Calculated properties

Within HSE06 ΔSCF on r2SCAN+rVV10 geometries, a C atom (in C3H5O2; bonded to 2 O and C) of reacted EtCOOH (split into C3H5O2 (on Al) and H (on O)) on clean α-Al2O3(0001) surface (coverage 0.73 per nm²) (remark: other products may be lower; less sure, as electrons probably drifted into a level that the hole pulls down) is found to have a C 1s core-level binding energy (CLBE, from the surface's pre-adsorption vacuum level, aligned to one measured peak) of 294.09 eV.
Within r2SCAN ΔSCF on r2SCAN+rVV10 geometries, a C atom (in C3H5O2; bonded to 3 H and C) of reacted EtCOOH (split into C3H5O2 (on Hf) and H (on O)) on hydroxylated (-111) surface of monoclinic HfO2 with 2.3 terminal and 2.3 bridging OH groups per nm² (coverage 0.76 per nm²) (remark: its lab check passed, but had no case like this; other products may be lower) is found to have a C 1s core-level binding energy (CLBE, from the surface's pre-adsorption vacuum level, aligned to one measured peak) of 290.31 eV.
Within PBEsol ΔSCF on r2SCAN+rVV10 geometries, a C atom (bonded to 3 H and O) of intact adsorbed MeOH on Ru(0001) (clean surface) (coverage 0.99 per nm²) is found to have a binding energy of the C 1s photoemission line (zero at the Fermi level, calibrated using one measured line) of 286.01 eV.
A C atom (bonded to 3 H and Al; one of 3 alike) of intact adsorbed AlMe3 on Si(100)-(2×1), with one OH and one H on each dimer, and every OH on the same side of the row (coverage 0.85 per nm²) was studied in PBEsol ΔSCF on r2SCAN+rVV10 geometries (remark: its lab check passed, but had no case like this; at best metastable, as a reacted form is lower), where its C 1s core-level binding energy (CLBE, from the surface's pre-adsorption vacuum level, aligned to one measured peak) equals 287.23 eV.
A C atom (in C2H6N; bonded to 3 H and N; one of 2 alike) of the adsorbed product of the step HfCp(NMe2)3 → Hf(C5H5)(NMe2)2* + NMe2* on TiN(100) (clean surface) (coverage 0.86 per nm²) was studied in r2SCAN ΔSCF on r2SCAN+rVV10 geometries (remark: its lab check passed, but had no case like this; the program warned about the relaxation's electronic state; the product may have lower forms; the hole is probably overscreened in this small cell), where its binding energy of the C 1s photoemission line (zero at the Fermi level, calibrated using one measured line) equals 286.24 eV.
A C atom (in CO; bonded to O, and to 3 Mo of the surface) of the adsorbed product of the step Mo(CO)6 → Mo(CO)5* + CO* on Mo(110) (clean surface) (coverage 0.89 per nm²) was studied in RPBE ΔSCF on r2SCAN+rVV10 geometries (remark: its lab check passed, but had no case like this; the product may have lower forms), where its binding energy of the C 1s photoemission line (zero at the Fermi level, calibrated using one measured line) equals 284.51 eV.
A C atom (bonded to 3 H and Al; one of 2 alike) of intact adsorbed AlMe2(OiPr) on α-cristobalite SiO2(101) slab with single (Q3) silanols at a coverage of 4.9 nm⁻² (coverage 0.61 per nm²) was studied in PBEsol ΔSCF on r2SCAN+rVV10 geometries (remark: its lab check passed, but had no case like this), where its C 1s core-level binding energy (CLBE, from the surface's pre-adsorption vacuum level, aligned to one measured peak) equals 288.64 eV.
Within PBEsol ΔSCF on r2SCAN+rVV10 geometries, a C atom (in C6H18HfN3; bonded to 3 H and N; C-N 1.45 Å) of the adsorbed product of the step Hf(NMe2)4 → Hf(NMe2)3* + NMe2* on Rh(111) (clean surface) (coverage 1.01 per nm²) (remark: its lab check passed, but had no case like this; the product may have lower forms; the hole is probably overscreened in this small cell) is found to have a binding energy of the C 1s photoemission line (zero at the Fermi level, calibrated using one measured line) of 285.52 eV.
A C atom (bonded to 2 H, N and C; one of 2 alike) of intact adsorbed HNEt2 on RuAl(110) (clean surface) (coverage 1.00 per nm²) was studied in RPBE ΔSCF on r2SCAN+rVV10 geometries (remark: its lab check passed, but had no case like this; the hole is probably overscreened in this small cell), where its binding energy of the C 1s photoemission line (zero at the Fermi level, calibrated using one measured line) equals 286.19 eV.
A C atom (in C2H5S, which has no bond to the surface; bonded to 2 H, C and S) of the adsorbed product of the step OH* + EtSH → SEt* + H2O on hydroxylated MgO(111), with 13.1 bridging OH per nm² (coverage 1.09 per nm²) was studied in PBEsol ΔSCF on r2SCAN+rVV10 geometries (remark: its lab check passed, but had no case like this; the product may have lower forms), where its C 1s core-level binding energy (CLBE, from the surface's pre-adsorption vacuum level, aligned to one measured peak) equals 288.27 eV.
A C atom (in C2H3O2; bonded to 2 O and C) of reacted acetic acid (split into C2H3O2 (on Zn) and H (on O)) on ZnO(0001) (wurtzite, hydroxylated, 5.6 bridging OH/nm²) (coverage 0.92 per nm²) was studied in r2SCAN ΔSCF on r2SCAN+rVV10 geometries (remark: the slab has an unscreened polarization field; the slab's own field lowers the top's lines by roughly 0.2 eV against the substrate's; other products may be lower; less sure, as electrons probably drifted into a level that the hole pulls down), where its C 1s core-level binding energy (CLBE, from the surface's pre-adsorption vacuum level, aligned to one measured peak) equals 291.84 eV.
Within RPBE ΔSCF on r2SCAN+rVV10 geometries, a C atom (bonded to 3 H and N; C-N 1.44 Å) of intact adsorbed Al(NMe2)3 on NiAl(110) (clean surface) (coverage 1.08 per nm²) (remark: its lab check passed, but had no case like this; the hole is probably overscreened in this small cell) is found to have a binding energy of the C 1s photoemission line (zero at the Fermi level, calibrated using one measured line) of 285.05 eV.